| formula | symmetry | case | method | computed gap at face [eV] |
|---|---|---|---|---|
| monoclinic Bi3ScSe6 | P21/m, #11 | (10-1) surface, top layer Bi (out of BiSe), then Se (out of BiSe) and Se | r2SCAN+rVV10 | 0.67 |
| Sc2SeS2 | Immm | (010) surface, ending in Sc2SeS2 over Sc2SeS2 | r2SCAN | 1.57 |
| Na2Hf(OH)6 | R-3 | (01-12) surface, ending in H over O and Na | r2SCAN+rVV10 | 4.81 |
| cubic NH4BPO4F | P213, #198 | (110) surface, top layer 2 H (out of 3 H), then a half-occupied layer of N2O2, H, H (out of 3 H) and H | r2SCAN | 6.04 |